Calculated properties

| compound | system | functional | remark | minimum Cu–Cu bond length [Å] | longest Cu–Cu bond length [Å] | length of the Cu-N bond to the adsorbed species [Å] |
|---|---|---|---|---|---|---|
| bare Cu(111) surface | surface Cu atom (bonded to 9 Cu, and to N of the adsorbate; 0.2 Å above the adsorbate-free surface's top heavy atom; one of 2 alike) beside the adsorbed product of the step SiMe3(NMe2) → SiMe3* + NMe2*, adsorbed at a surface density of 1.14 × 10¹⁴ per cm² | r2SCAN+rVV10 | the product may have lower forms | 2.52 | 2.61 | 2.02 |